Within ωB97M-V/SMD//B3LYP-D4, the second transition state in the aqueous cleavage of the Ge-H bond of Ge(SiH3)3-H (a cluster model of SiGe) by NH2O⁻ (3 further explicit waters, etchant at 1 mol/L, associative path; at this point: Ge-H breaks and H transfer) is found to have a Ge-H Wiberg bond order (bond to the leaving group) of 0.14, an intrinsic atomic orbital charge on the central Ge of 0.25 e and an intrinsic atomic orbital charge on the leaving H of -0.28 e.